First-principles data

When methoxo(methyl)bis(methylcyclopentadienyl)hafnium adsorbed on a full inhibitor layer of acetic acid (bound by AcOH + NH2* → C2H3O2* + NH3; 4.3 per nm²) on NH2/NH-terminated amorphous Si3N4 (4.3 NH2/nm², 4.3 NH/nm²) (1.16 nm² cell) is calculated with HSE06-D3(BJ)//r2SCAN+rVV10 (remark: not checked against measurements; one patch of a glass that a learned potential made; the slab has a lower form), the molecular ΔE_ads (negative for binding) is -0.87 eV. When the reaction Ru(chd)(CO)3 → Ru(chd)(CO)3* (between the inhibitors; Ru(chd)(CO)3 = tricarbonyl(1,3-cyclohexadiene)ruthenium) at a full inhibitor layer of trimethoxy(propyl)silane (bound by Si(nPr)(OMe)3 → SiC6H15O3* + ½ H2; 1.9 per nm²) on pristine Ru(0001) (1.57 nm² cell, gas at 10 Pa) is calculated with transition-state theory on optB88-vdW//r2SCAN+rVV10 (remark: not checked against measurements; from a constrained structure, not a true saddle; the inhibitors move aside, over an unknown barrier; the top may be a constrained point on the way into the layer; with estimated vibrations), the log10(k/s⁻¹) from the adsorbed state at 250 °C is -1.9. When the elementary step CH3NCH* + * → CH3N* + CH* on Si-terminated Mo3Si(110) is calculated with harmonic transition-state theory on r2SCAN+rVV10//rev-vdW-DF2 (remark: the same calculation in rev-vdW-DF2 missed its lab check on barriers), the 200 °C forward rate constant, log10(k/s⁻¹) is 3.8, the 300 °C forward rate constant, log10(k/s⁻¹) is 5.5, the 400 °C forward rate constant, log10(k/s⁻¹) is 6.7 and the log10(k_rev/s⁻¹) at 300 °C, per site at unit coverages is 3.1. When a free-standing (011) film of 8 cation layers cut from polar orthorhombic (Pca21) Hf0.5Zr0.5O2 (polar axis c, Hf and Zr in alternate planes, with 1 HF taken up on each face per 37 Å² cell) is calculated with one-shot HSE06 on r2SCAN+rVV10 orbitals and geometries (remark: not checked against measurements), the parent bulk phase energy with the monoclinic (P21/c) bulk set to zero is 66.1 meV per cation. When the Si-terminated ZrSi2(021) surface with an adsorbed OH layer (lattice constants c < a < b) (0.92 nm² cell) is calculated with rev-vdW-DF2 (remark: the surface itself rearranges; lies above a mixture of thinner and denser layers in rev-vdW-DF2), the work function Φ at 10.9 nm⁻² is 3.17 eV and the average QTAIM (Bader) charge per adsorbate at 10.9 nm⁻² is -0.82 e. We ran rev-vdW-DF2 on CH3N(C)CH3* → CH3N(C)CH2* + H* on Rh(111) (remark: this method missed its lab check) and found that its E_a from the adsorbed reactant is 1.18 eV. We ran r2SCAN with HSE06 band edges on a nitrogen-for-oxygen substitution (NO) in alpha-Al2O3 (remark: this method missed its lab check on levels) and found that its E_ZPL (electron capture, initial charge 0) is 4.96 eV, its lattice relaxation energy for electron capture by the 0 charge state is 1.37 eV, its mean phonon energy ħω for electron capture at q = 0 is 82 meV, its lower limit of the Huang-Rhys parameter for electron capture at q = 0 is 16.8, its classical barrier for electron capture by multiphonon emission at a center of charge 0 is 2.34 eV and its full width at half maximum of the emission band at room temperature for electron capture at charge 0 is 0.82 eV. When an O atom (bonded to 2 In and 1 Ga; to 2 In and 2 Ga without the defect; 3.01 Å from the defect) at interstitial H (charge -1; as a hydroxyl; nearest metals Ga at 2.3 Å, Ga at 2.4 Å, Ga at 3.0 Å, Ga at 3.0 Å and Ga at 3.1 Å) in low-density amorphous InGaZnO4 (5.53 g/cm³) is calculated with HSE06 on r2SCAN geometries (remark: such values missed their lab check; a learned potential made the glass; metals trap two of the electrons, and in HSE06 such forms are almost never as stable as charge +1; includes a lasting rearrangement of the glass; the sign means little, as η is near 1), the ¹⁷O C_Q is 3.18 MHz. When β-Ga2O3 (C2/m) with Ti on 8.33% of the Ga sites (3.2×10²¹ cm⁻³) (periodic array of neutral dopants, site beside 6 O, at the undoped r2SCAN lattice, no spin-orbit coupling) is calculated with DFT-r2SCAN (remark: not checked against measurements; dopant states pin the Fermi level, so the carrier count is an estimate), the projection of the CBM state onto Ti is 16 % and the CBM exchange splitting ΔE_ex (minority − majority) is 0.072 eV. We ran B3LYP-D4/C-PCM with 12 explicit outer waters on [Hg(OH)2(H2O)](aq) (T-shaped, singlet) and found that its average Hg–OH bond length is 2.016 angstrom, its average Hg–OH₂ bond length is 2.808 angstrom, its mean number of H-bonds donated by the solute to the outer waters is 4 and its average number of hydrogen bonds accepted from outer-sphere water molecules is 3.5. When Si on N's site in wurtzite AlN [P63mc] (charge +2, spin 3/2, about C3v symmetry, nucleus: Al with 4 N at 1.86 to 2.11 Å, 1 Si at 2.42 Å and 3 Al at 2.61 Å, 2.42 Å from the atom with the most spin) is calculated with PBEsol on HSE06 geometries, the quadrupole coupling constant C_Q(²⁷Al) is 11.4 MHz and the N↑ − N↓ in the atom's Voronoi cell is 0.073 electrons. When a freestanding (011)-oriented monoclinic ZrO2 (P21/c) thin film with a thickness of 8 cation layers (with 5 H2O taken up on each face per 38 Å² cell) is calculated with r2SCAN+rVV10 (remark: not checked against measurements), the interlayer separation Δz between cation planes 1 and 2 (plane 1 at the surface, two-face average) is 1.597 angstrom, the interlayer separation Δz between cation planes 2 and 3 (plane 1 at the surface, two-face average) is 2.123 angstrom, the interlayer separation Δz between cation planes 3 and 4 (plane 1 at the surface, two-face average) is 1.586 angstrom and the interlayer separation Δz between cation planes 4 and 5 (plane 1 at the surface, two-face average) is 2.131 angstrom.